| Compound | Space group | Functional | Result |
|---|---|---|---|
| In3GaSb4Se4 | Cm | r2SCAN+D3(BJ) | mean nearest-neighbour (NN) distance of indium for a coordination number of 4 2.685 angstrom; mean nearest-neighbour (NN) distance of gallium for a coordination number of 4 2.526 angstrom |
| As3B2In2P | Cm | DFT-r2SCAN | mean nearest-neighbour (NN) distance of indium for a coordination number of 4 2.522 angstrom |
| AlAs4GaIn4P2 | P1 | DFT-HSE06 | mean nearest-neighbour (NN) distance of indium for a coordination number of 4 2.607 angstrom |
| InGa3S2Se4 | Cm | DFT-r2SCAN | mean nearest-neighbour (NN) distance of indium for a coordination number of 4 2.580 angstrom; mean nearest-neighbour (NN) distance of gallium for a coordination number of 4 2.400 angstrom |
| AlAsBi3In3 | Pmm2 | DFT-r2SCAN | mean nearest-neighbour (NN) distance of indium for a coordination number of 4 2.861 angstrom |
| As2GaIn5P4 | P1 | DFT-HSE06 | mean nearest-neighbour (NN) distance of indium for a coordination number of 4 2.581 angstrom |
| AlGa2InP3Sb | Cm | DFT-HSE06 | mean nearest-neighbour (NN) distance of indium for a coordination number of 4 2.586 angstrom; mean nearest-neighbour (NN) distance of gallium for a coordination number of 4 2.460 angstrom |
| AlAs4GaIn2 | Pm | DFT-HSE06 | mean nearest-neighbour (NN) distance of indium for a coordination number of 4 2.606 angstrom; mean nearest-neighbour (NN) distance of gallium for a coordination number of 4 2.508 angstrom |